Computed values

Formula & Symmetry & System & Theory & Remark & Result \\
\hline
K1 Sb1 Zn1 & P6$_3$mc & - & PET-OMAD-S (machine-learned potential) & - & enthalpy of formation -0.3 eV per atom \\
S5 Se1 Zn6 & P3m1 & +1.5% isotropic strain within the (0001) plane & GGA-PBEsol & - & hole eff. mass (directional harmonic avg.) 0.402 m_0; strain energy per atom 3.821 meV per atom; mean in-plane stress (negative in compression) 2.214 GPa \\
B1 Ca1 Na1 O3 & C2/c & - & LAK & doubtful: it includes the strain energy of another functional's geometry & enthalpy of formation -2.8 eV per atom \\
YCoGa5 & P4/mmm & at 3 GPa & GGA-PBE & without LO-TO splitting & highest phonon wavenumber at q = 0 (without LO–TO splitting) 261 1/cm \\